r²SCAN+rVV10 predicts that hexagonal SnZnCaP2 (space group P6_3mc) (temperature: 300) has a largest principal value of the r2SCAN BTE lattice thermal conductivity tensor at 300 K of 7.50 W/m-K, a mean κ_lat at 300 K with no phonon–isotope scattering (r2SCAN phonon BTE) of 6.46 W/m-K, a r2SCAN BTE 4ph share of heat-carrying phonon scattering at T = 300 K of 4.7 %, a cutoff MFP giving half of the total lattice thermal conductivity at 300 K by the BTE with the r2SCAN meta-GGA of 66.4 nm, a lattice thermal conductivity along the a axis at 300 K from the Boltzmann transport equation with r2SCAN of 7.50 W/m-K and a lattice thermal conductivity along the b axis at 300 K (BTE, r2SCAN) of 7.50 W/m-K. Experimentally, ZrNiSn (F-43m) has a thermal conductivity of 8.8 W/(m K) (half-Heusler, 298 K). r²SCAN+rVV10 predicts that half-Heusler ZrNiSn (space group F-43m) (temperature: 300) has a largest principal value of the r2SCAN BTE lattice thermal conductivity tensor at 300 K of 18.72 W/m-K, a mean κ_lat at 300 K with no phonon–isotope scattering (r2SCAN phonon BTE) of 20.91 W/m-K, a r2SCAN BTE 4ph share of heat-carrying phonon scattering at T = 300 K of 3.9 %, a cutoff MFP giving half of the total lattice thermal conductivity at 300 K by the BTE with the r2SCAN meta-GGA of 49.5 nm, a lattice thermal conductivity along the a axis at 300 K from the Boltzmann transport equation with r2SCAN of 18.72 W/m-K and a lattice thermal conductivity along the b axis at 300 K (BTE, r2SCAN) of 18.72 W/m-K. r²SCAN predicts that monoclinic Be2Si3O8 (space group C2) (temperature: 300) has a largest principal value of the r2SCAN BTE lattice thermal conductivity tensor at 300 K of 17.70 W/m-K, a mean κ_lat at 300 K with no phonon–isotope scattering (r2SCAN phonon BTE) of 14.63 W/m-K, a r2SCAN BTE 4ph share of heat-carrying phonon scattering at T = 300 K of 12.0 %, a cutoff MFP giving half of the total lattice thermal conductivity at 300 K by the BTE with the r2SCAN meta-GGA of 134.5 nm, a lattice thermal conductivity along the a axis at 300 K from the Boltzmann transport equation with r2SCAN of 14.45 W/m-K and a lattice thermal conductivity along the b axis at 300 K (BTE, r2SCAN) of 17.70 W/m-K. r²SCAN gives monoclinic SnAlGaO5 (space group Cm) (temperature: 300, grain: 20) a largest principal value of the r2SCAN BTE lattice thermal conductivity tensor at 300 K of 31.24 W/m-K, a mean κ_lat at 300 K with no phonon–isotope scattering (r2SCAN phonon BTE) of 18.76 W/m-K, a r2SCAN BTE 4ph share of heat-carrying phonon scattering at T = 300 K of 5.1 %, a cutoff MFP giving half of the total lattice thermal conductivity at 300 K by the BTE with the r2SCAN meta-GGA of 53.9 nm, a lattice thermal conductivity along the a axis at 300 K from the Boltzmann transport equation with r2SCAN of 11.80 W/m-K and a lattice thermal conductivity along the b axis at 300 K (BTE, r2SCAN) of 31.24 W/m-K. r²SCAN gives hexagonal Sr3CoC3N3 (space group P6_3/m) a largest principal value of the r2SCAN BTE lattice thermal conductivity tensor at 300 K of 3.30 W/m-K. r²SCAN gives monoclinic Ti3Al4O12 (space group C2/m) (temperature: 300) a largest principal value of the r2SCAN BTE lattice thermal conductivity tensor at 300 K of 14.42 W/m-K, a mean κ_lat at 300 K with no phonon–isotope scattering (r2SCAN phonon BTE) of 8.17 W/m-K, a r2SCAN BTE 4ph share of heat-carrying phonon scattering at T = 300 K of 11.6 %, a cutoff MFP giving half of the total lattice thermal conductivity at 300 K by the BTE with the r2SCAN meta-GGA of 17.6 nm, a lattice thermal conductivity along the a axis at 300 K from the Boltzmann transport equation with r2SCAN of 5.81 W/m-K and a lattice thermal conductivity along the b axis at 300 K (BTE, r2SCAN) of 14.42 W/m-K. r²SCAN predicts that monoclinic MoCa2O5 (space group C2) has a largest principal value of the r2SCAN BTE lattice thermal conductivity tensor at 300 K of 6.52 W/m-K. r²SCAN+rVV10 predicts that orthorhombic HfRbCsO3 (space group Pnma) (temperature: 300) has a largest principal value of the r2SCAN BTE lattice thermal conductivity tensor at 300 K of 2.30 W/m-K, a mean κ_lat at 300 K with no phonon–isotope scattering (r2SCAN phonon BTE) of 1.56 W/m-K, a r2SCAN BTE 4ph share of heat-carrying phonon scattering at T = 300 K of 12.8 %, a cutoff MFP giving half of the total lattice thermal conductivity at 300 K by the BTE with the r2SCAN meta-GGA of 5.0 nm, a lattice thermal conductivity along the a axis at 300 K from the Boltzmann transport equation with r2SCAN of 1.15 W/m-K and a lattice thermal conductivity along the b axis at 300 K (BTE, r2SCAN) of 2.30 W/m-K. r²SCAN+rVV10 gives monoclinic Al2InSb3 (space group Cc) a largest principal value of the r2SCAN BTE lattice thermal conductivity tensor at 300 K of 17.08 W/m-K. r²SCAN predicts that orthorhombic MgNaRbBr2Cl2 (space group Pmc2_1) has a largest principal value of the r2SCAN BTE lattice thermal conductivity tensor at 300 K of 1.02 W/m-K. r²SCAN gives ZnGeO3 ilmenite a largest principal value of the r2SCAN BTE lattice thermal conductivity tensor at 300 K of 10.66 W/m-K. r²SCAN+rVV10 predicts that monoclinic AlSiS3 (space group C2/m) (temperature: 300) has a largest principal value of the r2SCAN BTE lattice thermal conductivity tensor at 300 K of 19.89 W/m-K, a mean κ_lat at 300 K with no phonon–isotope scattering (r2SCAN phonon BTE) of 13.30 W/m-K, a r2SCAN BTE 4ph share of heat-carrying phonon scattering at T = 300 K of 4.1 %, a cutoff MFP giving half of the total lattice thermal conductivity at 300 K by the BTE with the r2SCAN meta-GGA of 57.9 nm, a lattice thermal conductivity along the a axis at 300 K from the Boltzmann transport equation with r2SCAN of 19.89 W/m-K and a lattice thermal conductivity along the b axis at 300 K (BTE, r2SCAN) of 16.82 W/m-K. r²SCAN+rVV10 gives rhombohedral Al2MgTe4 (space group R-3m) (temperature: 300) a largest principal value of the r2SCAN BTE lattice thermal conductivity tensor at 300 K of 9.01 W/m-K, a mean κ_lat at 300 K with no phonon–isotope scattering (r2SCAN phonon BTE) of 6.80 W/m-K, a r2SCAN BTE 4ph share of heat-carrying phonon scattering at T = 300 K of 12.0 %, a cutoff MFP giving half of the total lattice thermal conductivity at 300 K by the BTE with the r2SCAN meta-GGA of 39.5 nm, a lattice thermal conductivity along the a axis at 300 K from the Boltzmann transport equation with r2SCAN of 9.01 W/m-K and a lattice thermal conductivity along the b axis at 300 K (BTE, r2SCAN) of 9.01 W/m-K. r²SCAN+rVV10 gives orthorhombic Cd5LiAs3Se (space group Ibca) (temperature: 300) a largest principal value of the r2SCAN BTE lattice thermal conductivity tensor at 300 K of 0.57 W/m-K, a mean κ_lat at 300 K with no phonon–isotope scattering (r2SCAN phonon BTE) of 0.49 W/m-K, a r2SCAN BTE 4ph share of heat-carrying phonon scattering at T = 300 K of 18.2 %, a cutoff MFP giving half of the total lattice thermal conductivity at 300 K by the BTE with the r2SCAN meta-GGA of 31.7 nm, a lattice thermal conductivity along the a axis at 300 K from the Boltzmann transport equation with r2SCAN of 0.48 W/m-K and a lattice thermal conductivity along the b axis at 300 K (BTE, r2SCAN) of 0.57 W/m-K. r²SCAN gives orthorhombic ordered Cd0.5Zn0.5Sb (space group Pca2_1) (temperature: 300) a largest principal value of the r2SCAN BTE lattice thermal conductivity tensor at 300 K of 0.58 W/m-K, a mean κ_lat at 300 K with no phonon–isotope scattering (r2SCAN phonon BTE) of 0.51 W/m-K, a r2SCAN BTE 4ph share of heat-carrying phonon scattering at T = 300 K of 33.9 %, a cutoff MFP giving half of the total lattice thermal conductivity at 300 K by the BTE with the r2SCAN meta-GGA of 23.0 nm, a lattice thermal conductivity along the a axis at 300 K from the Boltzmann transport equation with r2SCAN of 0.54 W/m-K and a lattice thermal conductivity along the b axis at 300 K (BTE, r2SCAN) of 0.40 W/m-K. r²SCAN+rVV10 predicts that chalcopyrite ZnSnN2 (space group I-42d) (temperature: 300) has a largest principal value of the r2SCAN BTE lattice thermal conductivity tensor at 300 K of 54.79 W/m-K, a mean κ_lat at 300 K with no phonon–isotope scattering (r2SCAN phonon BTE) of 59.44 W/m-K, a r2SCAN BTE 4ph share of heat-carrying phonon scattering at T = 300 K of 5.5 %, a cutoff MFP giving half of the total lattice thermal conductivity at 300 K by the BTE with the r2SCAN meta-GGA of 190.0 nm, a lattice thermal conductivity along the a axis at 300 K from the Boltzmann transport equation with r2SCAN of 49.12 W/m-K and a lattice thermal conductivity along the b axis at 300 K (BTE, r2SCAN) of 49.12 W/m-K. r²SCAN predicts that orthorhombic TaHfLaO6 (space group Pna2_1) (temperature: 300) has a largest principal value of the r2SCAN BTE lattice thermal conductivity tensor at 300 K of 8.08 W/m-K, a mean κ_lat at 300 K with no phonon–isotope scattering (r2SCAN phonon BTE) of 6.57 W/m-K, a r2SCAN BTE 4ph share of heat-carrying phonon scattering at T = 300 K of 3.0 %, a cutoff MFP giving half of the total lattice thermal conductivity at 300 K by the BTE with the r2SCAN meta-GGA of 50.9 nm, a lattice thermal conductivity along the a axis at 300 K from the Boltzmann transport equation with r2SCAN of 5.40 W/m-K and a lattice thermal conductivity along the b axis at 300 K (BTE, r2SCAN) of 6.01 W/m-K. r²SCAN gives orthorhombic Be2ZnSe3 (space group Imm2) (temperature: 300) a largest principal value of the r2SCAN BTE lattice thermal conductivity tensor at 300 K of 28.64 W/m-K, a mean κ_lat at 300 K with no phonon–isotope scattering (r2SCAN phonon BTE) of 26.43 W/m-K, a r2SCAN BTE 4ph share of heat-carrying phonon scattering at T = 300 K of 6.4 %, a cutoff MFP giving half of the total lattice thermal conductivity at 300 K by the BTE with the r2SCAN meta-GGA of 182.3 nm, a lattice thermal conductivity along the a axis at 300 K from the Boltzmann transport equation with r2SCAN of 20.91 W/m-K and a lattice thermal conductivity along the b axis at 300 K (BTE, r2SCAN) of 28.64 W/m-K. When Th3As4 (I-43d) is measured, the thermal conductivity is 5.44 W/(m K). r²SCAN predicts that Th3P4-type Th3As4 (temperature: 300) has a largest principal value of the r2SCAN BTE lattice thermal conductivity tensor at 300 K of 3.26 W/m-K, a mean κ_lat at 300 K with no phonon–isotope scattering (r2SCAN phonon BTE) of 3.26 W/m-K, a r2SCAN BTE 4ph share of heat-carrying phonon scattering at T = 300 K of 3.9 %, a cutoff MFP giving half of the total lattice thermal conductivity at 300 K by the BTE with the r2SCAN meta-GGA of 29.0 nm, a lattice thermal conductivity along the a axis at 300 K from the Boltzmann transport equation with r2SCAN of 3.26 W/m-K and a lattice thermal conductivity along the b axis at 300 K (BTE, r2SCAN) of 3.26 W/m-K. r²SCAN gives orthorhombic SnZnAsP (space group I2_12_12_1) a largest principal value of the r2SCAN BTE lattice thermal conductivity tensor at 300 K of 25.03 W/m-K. r²SCAN+rVV10 gives triclinic ordered Mg0.375Cd0.625Sb (space group P1) (temperature: 300) a largest principal value of the r2SCAN BTE lattice thermal conductivity tensor at 300 K of 1.52 W/m-K, a mean κ_lat at 300 K with no phonon–isotope scattering (r2SCAN phonon BTE) of 1.37 W/m-K, a r2SCAN BTE 4ph share of heat-carrying phonon scattering at T = 300 K of 11.0 %, a cutoff MFP giving half of the total lattice thermal conductivity at 300 K by the BTE with the r2SCAN meta-GGA of 99.7 nm, a lattice thermal conductivity along the a axis at 300 K from the Boltzmann transport equation with r2SCAN of 1.36 W/m-K and a lattice thermal conductivity along the b axis at 300 K (BTE, r2SCAN) of 1.23 W/m-K. r²SCAN predicts that trigonal AlMg2Ca2ON3 (space group P3m1) (temperature: 300, grain: 20) has a largest principal value of the r2SCAN BTE lattice thermal conductivity tensor at 300 K of 14.65 W/m-K, a mean κ_lat at 300 K with no phonon–isotope scattering (r2SCAN phonon BTE) of 12.41 W/m-K, a r2SCAN BTE 4ph share of heat-carrying phonon scattering at T = 300 K of 6.3 %, a cutoff MFP giving half of the total lattice thermal conductivity at 300 K by the BTE with the r2SCAN meta-GGA of 21.5 nm, a lattice thermal conductivity along the a axis at 300 K from the Boltzmann transport equation with r2SCAN of 14.65 W/m-K and a lattice thermal conductivity along the b axis at 300 K (BTE, r2SCAN) of 14.65 W/m-K. Measurements on CdGeAs2 (I-42d) find a thermal conductivity of 4.18 W/(m K) (single crystal, in the basal plane). r²SCAN gives chalcopyrite CdGeAs2 (temperature: 300, grain: 50) a largest principal value of the r2SCAN BTE lattice thermal conductivity tensor at 300 K of 7.47 W/m-K, a mean κ_lat at 300 K with no phonon–isotope scattering (r2SCAN phonon BTE) of 7.42 W/m-K, a r2SCAN BTE 4ph share of heat-carrying phonon scattering at T = 300 K of 12.6 %, a cutoff MFP giving half of the total lattice thermal conductivity at 300 K by the BTE with the r2SCAN meta-GGA of 241.1 nm, a lattice thermal conductivity along the a axis at 300 K from the Boltzmann transport equation with r2SCAN of 7.27 W/m-K and a lattice thermal conductivity along the b axis at 300 K (BTE, r2SCAN) of 7.27 W/m-K. r²SCAN predicts that monoclinic Y4GeSi3O14 (space group Pm) (temperature: 300) has a largest principal value of the r2SCAN BTE lattice thermal conductivity tensor at 300 K of 7.05 W/m-K, a mean κ_lat at 300 K with no phonon–isotope scattering (r2SCAN phonon BTE) of 6.58 W/m-K, a r2SCAN BTE 4ph share of heat-carrying phonon scattering at T = 300 K of 3.5 %, a cutoff MFP giving half of the total lattice thermal conductivity at 300 K by the BTE with the r2SCAN meta-GGA of 66.5 nm, a lattice thermal conductivity along the a axis at 300 K from the Boltzmann transport equation with r2SCAN of 6.81 W/m-K and a lattice thermal conductivity along the b axis at 300 K (BTE, r2SCAN) of 6.28 W/m-K.